Task: estimate the DD-RSH-CAM result for Ga on the Ca site (Ga_Ca) in CaGa₂O₄ in P2₁/c (4e (0.46, 0.24, 0.15)).
Answer: E(+1/0) - E_VBM 5.30 eV, donor ionization energy (+1/0) 1.50 eV, acceptor ionization energy (0/-1) 5.50 eV and E_CBM - E(0/-1) 1.31 eV

Task: estimate the r²SCAN result for a (100)-oriented surface of Ba₇F₈In₂Se₆ in C2/m (top layer Se, then Se, BaIn, Ba, F, F and Se).
Answer: offset of occupied surface levels above the VB edge 0.95 eV and half the trace of the surface stress tensor (tensile positive) 0.8 N/m